Simulation summary

According to DFT-r2SCAN, interstitially incorporated Ta in amorphous Ti37Al27C36 (relaxed from the largest voids, mean over sites) (remark: a learned potential made the glass) has a magnetic moment of Ta at the saddle point of the jump with the lowest migration barrier of 0.0 μ_B and a d_NN(Ta) at the saddle point of the lowest-barrier hop of 2.31 Å.
At the HSE06 on r²SCAN geometries level, an O atom (bonded to 4 In; 3.52 Å from the defect) at interstitial H (charge +1; as a hydroxyl; nearest metals In at 2.5 Å, In at 2.6 Å, In at 2.9 Å, In at 3.1 Å and In at 3.3 Å) in amorphous In2O3 (remark: such values missed their lab check; a learned potential made the glass; the structure isn't a minimum in HSE06) shows a ¹⁷O quadrupolar coupling constant C_Q of 4.27 MHz.
According to HSE06 on r²SCAN geometries, a Ga atom (bonded to 5 O; 3.65 Å from the defect) at interstitial H (charge +1; as a hydroxyl; nearest metals Zn at 2.4 Å, In at 2.6 Å, In at 2.7 Å, In at 2.8 Å and In at 2.8 Å) in amorphous InGaZnO4 generated with a cooling rate of 3 K/ps (remark: such values missed their lab check; a learned potential made the glass) has a ⁷¹Ga C_Q of 16.8 MHz.
According to rev-vdW-DF2, SiClCH3 dissociation into CH3 and SiCl on the Si-terminated (011) surface of PtSi (lattice axes b < a < c) (remark: this method missed its lab check) has an E_a from the adsorbed reactant of 1.13 eV.
At the HSE06 + transition-state theory with a kT/h prefactor level, near-interface V_O, monoclinic HfO2(001) on amorphous SiO2 (0.7 Å into the monoclinic HfO2 from interface 1, total charge +2, reaction: H in the O vacancy + H on a nearby anion → the vacancy + H2) (remark: one path at one site in one model; not checked against measurements) shows a base-10 logarithm of the zero-point-corrected forward rate in s⁻¹ at 125 °C of 1.7, a base-10 logarithm of the zero-point-corrected forward rate in s⁻¹ at 400 °C of 6.5, a log10(k_rev/s⁻¹) with zero-point energy correction at 125 °C of 9.0 and a log10(k_rev/s⁻¹) with zero-point energy correction at 400 °C of 10.9.
At the scalar-relativistic r²SCAN level, an isolated pair of neutral Ca and Ba atoms (lowest electronic state found, relative to the separate atoms) (remark: not checked against measurements; the basis may hold a barely bound electron too tightly) shows a two-body interaction energy at 0.6 Å separation of 1053.0 eV.
At the r²SCAN+rVV10 level, polar orthorhombic Hf0.5Zr0.5O2 (space group Pca2_1) with 3.12% of the cations replaced by La and 3.12% by Ta (stress-free, one quasi-random Hf15Zr15LaTaO64 cell, single domain, axis 1 the long one and 3 along the polarization as counted from fluorite) shows a frozen-ion piezoelectric stress coefficient e33 of 0.64 C/m2, an e33, ionic part of -2.30 C/m2 and an unrelaxed-ion elastic constant C33 of 434 GPa.
According to PBEsol + Boltzmann transport with electron-phonon scattering, caesium-I has a phonon-limited electrical resistivity at 295 K of 29.7 μΩ cm and a carrier mean free path of the electrons at 295 K, as the ρλ product over the electron-phonon resistivity of 9.65 nm.
At the r²SCAN on r²SCAN+rVV10 geometries level, a C atom (bonded to 3 H and Si) of intact adsorbed SiMe2(NMe2)2 on bare cubic TaN(100), distorted (coverage 0.65 per nm²) (remark: the thin slab distorts; the surface is metastable, as it has a lower form; partly dissociated, with a bond stretched by over 18%; the hole is probably overscreened in this small cell) shows a q_Bader(C) with the core hole (hole charge included) of -1.40 e and an increase in the adsorbate's Bader electron population with the core hole (an overestimate of the charge transfer) of 0.57.
At the RPBE//rev-vdW-DF2 level, the (100) surface of HfSi (space group Pnma) (outer planes as cut: Hf/Si/Si/Hf at depths of 0.0/0.9/1.5/2.4 Å, axes: 6.9 × 3.8 × 5.2 Å) (remark: not checked against measurements) shows a workfunction of 2.74 eV.
According to DFT-PBEsol, LiSr2Ge3 (space group Fddd) (r2SCAN structure, axes a < b < c) has an average Fermi velocity of 2.11 ×10⁵ m/s.
According to ωB97X-D3(BJ), gaseous SbFCl2 (name: dichlorofluoroantimony) has a Sb Hirshfeld charge of 0.57 e, a F Hirshfeld charge of -0.25 e and a Hirshfeld partial charge on each chlorine atom of -0.16 e.